First-principles data

We ran r2SCAN on an O atom (bonded to 2 Ga and 1 Zn; 3.32 Å from the defect) at an O vacancy holding one H (charge -1; as H on metal; the missing O was bonded to 2 In and 1 Ga; nearest metals In at 1.9 Å, In at 2.5 Å, Ga at 3.1 Å, Ga at 3.7 Å and Ga at 3.8 Å) in InGaZnO4 (amorphous) (remark: not checked against measurements; a learned potential made the glass; it may ionize in a larger cell; metals trap two of the electrons, and in HSE06 such forms are almost never as stable as charge +1; without the cell's charged background, about 0.2 eV higher per unit of positive charge; with the core hole its sign may differ) and found that its initial-state contribution to the O 1s binding energy shift from the average over O atoms in the defect-free film is -0.22 eV and its initial-state O 1s core-level binding energy shift relative to the same atom in the defect-free structure is 0.01 eV.